Computed values

[HSE06] CdIr2Sn2 in P-3m1: calculated bandgap energy = 0.00 eV